DFT-HSE06 gives GaAl5Cu2La2 [Amm2] an atomic volume of 19.6 Å³/atom.